Calculated properties

[LAK with a full core hole on r²SCAN geometries] amorphous In-Zn mixed oxide with a molar In-to-Zn ratio of 1:2, O atom (neighbours Zn at 1.89 Å (which has 4 O), In at 2.06 Å (6 O), In at 2.09 Å (6 O)), non-defective cell, melt-quench realization 5, spectrum broadened by 1 eV, photon energies calibrated using the experimental ZnO peak (remark: such values missed their lab check; a learned potential made the glass): rising-edge energy at 0.25 Mb in the O K-edge absorption spectrum = 531.36 eV, absorption-weighted mean photon energy ⟨E⟩ at the O K edge from 528 to 548 eV = 538.69 eV, O K-edge XANES peak energy (peak 1 of 3) = 532.9 eV, energy of the 2nd of 3 maxima in the oxygen K-edge X-ray absorption spectrum = 537.7 eV, energy of the 3rd of 3 peaks in the O K-edge XAS spectrum = 545.6 eV
[PBEsol ΔSCF on r²SCAN+rVV10 geometries] AlN(101̄0) with one NH₂ adsorbed at each top-layer Al site and one H at each top-layer N site, Si atom (in C4H13N2Si; bonded to H and 2 N, and to N of the surface) of the adsorbed product of the step N-H* + SiH(NMe2)3 → N-SiH(NMe2)2* + HNMe2, adsorbed at an areal density of 1.08/nm² (remark: its lab check passed, but had no case like this; the product may have lower forms): Si 2p3/2 core-level binding energy (CLBE, from the surface's pre-adsorption vacuum level, aligned to one measured peak) = 104.90 eV
[PBEsol on rescaled r²SCAN geometries] Ti₅Si₃ (P6₃/mcm), V_Ti–F complex, energetically favoured Ti site, F bonded to 5 Ti, with vacancy creation, F₂ gas as F source, pure Ti as reservoir for the removed atom (remark: not checked against measurements; a site further from the vacancy may bind it more): E_sol (no ZPE) = -0.86 eV, zero-point-corrected dissolution energy (zero-point term from r²SCAN) = -0.84 eV
[ωB97M-V//ωB97X-D3(BJ)] gaseous Cr(CO)5(PF3), name: pentacarbonyl(trifluorophosphine)chromium: positive-ion energy change on relaxing from the neutral's geometry = -0.52 eV
[DD-PBE0 on HSE06 geometries] monoclinic ZrO₂, (Ca_Zr–Ti_Zr) defect complex, charge -1, spin 1/2, about C1 symmetry, nucleus: O with 3 Zr at 2.05 to 2.18 Å, 2.76 Å from the atom with the most spin (remark: this charge is never the stable one): isotropic part of the ¹⁷O hyperfine tensor = -2.41 MHz, anisotropic part b of the ¹⁷O hyperfine interaction (A∥ = a_iso + 2b) = -3.09 MHz, ¹⁷O nuclear quadrupole coupling e²Qq/h = -0.61 MHz, spin density integrated over the atom's Voronoi cell = 0.017 electrons
[LAK on r²SCAN geometries] amorphous In-Ga mixed oxide with a molar In-to-Ga ratio of 1:2, O atom (bonded to 3 Ga; 2.63 Å from the defect) at an O vacancy holding one H (charge -1; as H on metal; the missing O was bonded to 2 In and 2 Ga; nearest metals In at 1.8 Å, Ga at 2.0 Å, In at 2.1 Å, Ga at 2.5 Å and Ga at 3.7 Å) (remark: such values missed their lab check; a learned potential made the glass; metals trap two of the electrons, and in HSE06 such forms are almost never as stable as charge +1): ¹⁷O C_Q = 5.92 MHz
[PBEsol on HSE06 geometries] 4H-SiC (P63mc), Be on Si's site next to Be on Si's site, 4H polytype, charge -1, spin 1/2, on the hexagonal site of Si and the hexagonal site of Si, about C1 symmetry: total net spin on beryllium atoms = 0.05 electrons, total net spin on carbon atoms = 0.87 electrons, total net spin on silicon atoms = 0.08 electrons
[PBEsol + harmonic transition-state theory on rescaled r²SCAN geometries and vibrations] Nb₄N₃ (I4/mmm), Cl hopping between interstitial positions, Cl kicks out N and occupies its site en route, parallel to [001], the direction of fastest transport (remark: not checked against measurements; the small cell strains the saddle, raising its energy; a lower path may have been missed; most of the impurity would be trapped at vacancies, so a measured diffusivity would be lower): log10 of the diffusion coefficient in m²/s at 100 °C = -58.3, log10 of the diffusion coefficient in m²/s at 400 °C = -34.8, log10 of the diffusion coefficient in m²/s at 800 °C = -23.9, apparent activation energy of the diffusion coefficient at 400 °C = 3.90 eV, log10 D0 (D0 in m²/s, T = 400 °C) = -5.5
[HSE06 on r²SCAN geometries] amorphous In-Ga-Zn-O (In:Ga:Zn = 1:3:6), Zn atom (bonded to 4 O; 3.47 Å from the defect) at interstitial H (charge -1; as a hydroxyl; nearest metals Zn at 2.5 Å, Ga at 2.5 Å, Zn at 2.5 Å, Ga at 2.7 Å and Zn at 3.0 Å) (remark: such values missed their lab check; a learned potential made the glass; metals trap two of the electrons, and in HSE06 such forms are almost never as stable as charge +1; includes a lasting rearrangement of the glass): C_Q (e²qQ/h) of ⁶⁷Zn = 28.3 MHz
[ωB97M-V/C-PCM//B3LYP-D4 with no outer waters] aqueous-phase ligand substitution [Zn(H₂O)₆]²⁺ + C₆H₈N₃O₂⁻ → [Zn(C₆H₈N₃O₂)(H₂O)₃]⁺ + 3 H₂O, ligand, in any protonation state: L-histidinate (remark: the same calculation in ωB97M-V/SMD missed its lab check): log10 of the stability constant at 25 °C = 22.3
[r²SCAN+rVV10] layered hexagonal (held flat) AlN with Ca on 16.7% of the cation sites and Si on 16.7% of the cation sites, clamped to the wurtzite phase's (0001) plane at +2% biaxial strain, one quasi-random Al32Ca8Si8N48 cell (remark: the same calculation in HSE06 missed its lab check): calculated band-gap energy (counting any defect levels) = 2.93 eV
[DD-RSH-CAM] ZrSiO₄ (I4₁/amd), P_O: closest phosphorus–oxygen distance, charge state +7 = 1.49 Å, magnitude of the P displacement from its lattice site for defect charge +7 = 1.67 Å, closest phosphorus–oxygen distance, charge state +5 = 1.53 Å, magnitude of the P displacement from its lattice site for defect charge +5 = 1.57 Å, closest phosphorus–oxygen distance, charge state +3 = 1.64 Å, magnitude of the P displacement from its lattice site for defect charge +3 = 1.28 Å
[ωB97M-V/SMD//B3LYP-D4] Ta₂O₅ etching in water (cluster TaO(OH)₂-OTaO(OH)₂, Ta-O bond broken by 2 HF), explicit solvation by 3 extra waters, 1 molar etchant in preassociated form, bond from metal to entering group formed first (remark: this method missed its lab check; no saddle was found, so a constrained structure stands in for it; includes the metal's uptake of water; the metal may hold too few waters; forms with a further bridge, which can be much lower, were left out): Gibbs free energy of the fourth transition state (Ta-O bond cleavage) relative to the separated reactants at 25 °C = -106.1 kJ mol⁻¹
[HSE06 ΔSCF on r²SCAN+rVV10 geometries] amorphous HfO₂ with 6.7 OH groups/nm², surface Hf atom (bonded to 6 O, and to Cl of the adsorbate; 3.0 Å below the adsorbate-free surface's top heavy atom) beside intact adsorbed AlMeCl2, adsorbed at an areal density of 0.84/nm² (remark: its lab check passed, but had no case like this; one small patch, and a learned potential made the glass; partly dissociated, with a bond stretched by over 18%; its calibration, in a metal, may not carry over; less sure for a transition metal in a compound): Hf 4f7/2 core-level binding energy (CLBE, from the surface's pre-adsorption vacuum level, aligned to one measured peak) = 21.02 eV
[PBEsol on r²SCAN geometries] IrSi (Pnma), vanadium diffusing by the vacancy mechanism, replacing iridium, paired with an iridium vacancy, b the shortest and c the longest axis (remark: the same calculation in r2SCAN missed its lab check; an upper bound): Ea for diffusion at constant cv = 3.01 eV
[GGA-PBEsol] amorphous Si3N4 with 4.3 NH2 and 4.3 NH per nm², band of the rock of CH3 bonded to Si (the 3rd highest in wavenumber of 4 such; one mode per cell) at the reacting site after the step N-H* + SiMe3(NMe2) → N-SiMe3* + HNMe2, 1.2 nm² cell (remark: not checked against measurements; one small patch, and a learned potential made the glass; the product may have lower forms): infrared band strength per cell for out-of-plane polarisation = 1.7 km/mol
[G0W0@ωB97X-D3(BJ)//ωB97X-D3(BJ)] gaseous SbH2(OiPr), name: dihydrido(isopropoxo)antimony (remark: not checked against measurements): binding energy of the occupied level numbered 8 from the HOMO, degenerate sets counted once = 13.8 eV, binding energy of the occupied level numbered 9 from the HOMO, degenerate sets counted once = 14.8 eV, binding energy of the occupied level numbered 10 from the HOMO, degenerate sets counted once = 15.4 eV, binding energy of the occupied level numbered 11 from the HOMO, degenerate sets counted once = 15.9 eV, binding energy of the occupied level numbered 12 from the HOMO, degenerate sets counted once = 18.6 eV, binding energy of the occupied level numbered 13 from the HOMO, degenerate sets counted once = 19.3 eV
[RPBE//rev-vdW-DF2] the reaction RhCl(PF3)2* → Rh(PF3)2* + Cl* on Rh(211) precovered with 7.3 CO per nm², 1.78 nm² cell (remark: the clean surface's value is doubtful): change in transition-state energy from the clean surface, with both energies relative to the gas = 1.98 eV
[PBE0-D3(BJ)//ωB97X-D3(BJ)] an intermediate of the gas-phase ligand exchange TaI5 + Al(N(CH3)2)3 → Ta(N(CH3)2)I4 + Al(N(CH3)2)2I, singlet, with both the old and the new bonds (remark: not checked against measurements): enthalpy minus the summed enthalpies of the isolated reactants, all at 298 K = -119.8 kJ mol⁻¹
[PBEsol ΔSCF on HSE06 geometries] pseudomorphic Si0.5Ge0.5 on Si(001), Si atom (bonded to 2 Si at 2.37 to 2.50 Å and 1 Ge at 2.42 Å; 2.0 Å from the defect's centre; 2.1 Å into the Si0.5Ge0.5 from the interface) at a Ge vacancy (charge -1; spin moment 1 μB; 3.5 Å into the Si0.5Ge0.5 from the interface) in a stack (remark: atoms' shifts narrowly missed their lab check; one small model of the interface; the frozen core made Si's shifts 12% too large in test molecules): initial-state term of ΔEB(Si 2p) relative to the same atom in the defect-free model = 0.19 eV
[r²SCAN+rVV10 on rescaled rev-vdW-DF2 geometries] subsurface interstitial O under the N-terminated ε-TaN(10-11) surface, the most weakly bound atom of an adsorbed layer of 9.5 O atoms/nm² (8 per cell), with the others left on the surface, most stable site 2.15 to 4.3 Å deep (remark: the same calculation in rev-vdW-DF2 missed its lab check on pure metals; the layer reconstructs the surface, and other reconstructions may be lower; a whole plane shifted sideways, so it may depend on the slab's size; metastable, as a structure with a displaced host atom lies lower; reference state: metastable, as a structure with a displaced host atom lies lower): energy relative to adsorbed O = 1.46 eV
[LDA] polar orthorhombic (Pca21) Hf0.5Zr0.5O2 with Y on 3.12% of the cation sites and P on 3.12% of the cation sites, stress-free, one quasi-random Hf15Zr15YPO64 cell, single domain, axis 1 the long one and 3 along the polarization as counted from fluorite (remark: not checked against measurements): second-order elastic constant C44 = 85 GPa, second-order elastic constant C55 = 85 GPa, second-order elastic constant C66 = 121 GPa
[r²SCAN + T-matrix] Si, Liᵢ, q = +1 (remark: not checked against measurements): ν_res, lowest resonant scattering frequency of phonons, sharp or broad, from phase shifts = 7.0 THz
[GGA-PBEsol] Co diffusion along the (10-11)[1-210] symmetric tilt grain boundary in hcp Ru (remark: the same calculation in r2SCAN missed its lab check): energy penalty for substitutional occupancy by Co relative to its most stable state there = 0.00 eV, E(Co_Ru + V_Ru pair) − E(most stable Co state there) = 2.18 eV, energy of the Co interstitial/interstitialcy relative to the lowest-energy Co configuration there = 4.35 eV
[r²SCAN ΔSCF on r²SCAN+rVV10 geometries] W(110) (clean surface), C atom (bonded to 3 H and N, and to W of the surface) of intact adsorbed Ta(NMe2)5, adsorbed at an areal density of 0.88/nm² (remark: not checked against measurements; partly dissociated, with a bond stretched by over 18%; at best metastable, as a reacted form is lower): C 1s binding energy plus the adsorbate-free surface's work function, minus the 1s binding energy of C bonded to 3 H and N in gas-phase Ta(NMe2)5 = -0.47 eV, initial-state part of the C 1s shift (relative to C bonded to 3 H and N in gaseous Ta(NMe2)5, after adding the adsorbate-free surface's work function) = 2.27 eV, final-state (screening) part of the C 1s shift (relative to C bonded to 3 H and N in gaseous Ta(NMe2)5, after adding the adsorbate-free surface's work function) = -2.74 eV
[HSE06 on r²SCAN geometries] GaP (F4̄3m), Ga-site Si at the 90° P-core Shockley partial, Burgers vector 1/6⟨112⟩, line along ⟨110⟩, glide plane (111), core structure: glide set, with the double-period reconstruction, one defect per 15.4 Å of line (remark: not checked against measurements): most stable charge state at the dislocation core with the Fermi level at mid-gap = -1 e, lowest-formation-energy charge state in the bulk crystal, EF at midgap = 1 e
[rev-vdW-DF2] substitutional Zn at a top-layer Al site of the Al/Ru-terminated RuAl(110) surface (remark: this method missed its lab check on pure metals): formation energy of substitutional Zn on the Al site (referenced to the elemental solids) = 1.16 eV, E_seg (vs. equivalent site 4.2 Å deep, negative when this site is preferred) = -0.47 eV
[DD-r²SCAN] rutile TiO2 (P42/mnm), Zn on Ti's site, net spin 1 μB at charge -1 and 0 μB at charge -2 (remark: one charge is never the lowest (negative U); depends on the cell's size; the host also self-traps holes; such values missed their lab check): Franck-Condon photoionization energy for hole release from charge -1 = 1.85 eV
[optB88-vdW//rev-vdW-DF2] H₂O* → OH* + H* on Mo(110) precovered with 3.6 PF₃/nm², in-plane cell area 1.12 nm² (remark: the same calculation in rev-vdW-DF2 missed its lab check on clean surfaces' barriers): activation energy from the adsorbed reactant = 0.49 eV, transition-state energy relative to the separately adsorbed products = 1.71 eV, change in transition-state energy from the clean surface, with both energies relative to the gas = -0.29 eV
[RPBE//r²SCAN+rVV10] clean GaAs(110), reaction WF6 → WF5* + F* (dissociative adsorption), A = 1.35 nm² per surface cell (remark: not checked against measurements): energy of adsorption before reaction, with negative values for bound states = 0.60 eV, energy change on going from the separated reactants to the product = 0.61 eV
[HSE06 (relaxed in HSE06)] O vacancy capturing one H in amorphous In-La-O (In:La = 5:1) (remark: a learned potential made the glass; not checked against measurements; leaves out levels buried in the valence band; some of its traps are shallow in r2SCAN, and may ionise in a larger cell): σ_sites of the occupied KS defect level, charge -1 = 0.44 eV
[PBEsol ΔSCF on r²SCAN+rVV10 geometries] hydroxylated wurtzite ZnO(0001), with 5.6 bridging OH per nm², O atom (bonded to C, and to Zn of the surface; accepting an H bond from O; one of 2 alike) of intact adsorbed CO2, coverage 0.92 per nm² (remark: not checked against measurements; the slab has an unscreened polarization field; a bond of the surface opens): O 1s binding energy minus that of O bonded to C in gaseous CO₂ = -6.94 eV